DFT results

Si₄TaW₂Zr (Pm) by DFT (PBE) (remark: doubtful: it includes the strain energy of another functional's geometry) -> formation energy per atom -0.27 eV/atom
FeIn₇Ir₂ (Fmm2) by DFT (PBE) -> formation energy per atom -0.04 eV/atom
In2GaAlSe6 (P-6m2) by vdW-DF-C09 -> formation energy per atom -0.51 eV/atom
Sn3Ge5 (Pmm2) by DFT (PBEsol) -> formation energy per atom 0.05 eV/atom
AuO₈S₂Y (Amm2) by DFT-LDA -> formation energy per atom -1.92 eV/atom
wurtzite Si₀.₅Ge₀.₅ (P6₃mc) by DFT (PBE) -> formation energy per atom 0.06 eV/atom
HfN₂W (P6̄m2), P6̄m2 ordering, 62% unlike pairs by PET-MAD-S 1.6 (machine-learned potential) -> formation energy per atom -1.09 eV/atom
HfO₄Si (P4̄m2) by SevenNet-l3i5 (machine-learned potential) -> formation energy per atom -2.63 eV/atom [observed: HfO4Si (hafnon (zircon structure), I41/amd): formation enthalpy = -2050.6 kJ/mol, or -3.5422 eV/atom (298 K, drop solution calorimetry)]
AgAuLi₂Sn₂ (P6̄m2) by rSCAN (remark: doubtful: it includes the strain energy of another functional's geometry) -> formation energy per atom -0.30 eV/atom
BReTa (Fmmm) by MACE-MPA-0 (machine-learned potential) -> formation energy per atom -0.46 eV/atom
TiHf2O6 (C222) by DFT (PBEsol) (remark: doubtful) -> formation energy per atom -3.20 eV/atom
InNbS₆Sr₂ (Pmm2) by DFT (PBE) (remark: doubtful: it includes the strain energy of another functional's geometry) -> formation energy per atom -1.21 eV/atom
InTe₅Tl (C2) by r2SCAN+D3(BJ) (remark: doubtful: it includes the strain energy of another functional's geometry) -> formation energy per atom -0.20 eV/atom
C₆Si₅Sn (P3m1) by MACE-MPA-0 (machine-learned potential) -> formation energy per atom -0.02 eV/atom
PbZnSe2 (P3m1) by rVV10 -> formation energy per atom -0.46 eV/atom
Sr3Fe2O5Br2 (I4/mmm) by PBE+D2 (remark: doubtful: it includes the strain energy of another functional's geometry) -> formation energy per atom -2.24 eV/atom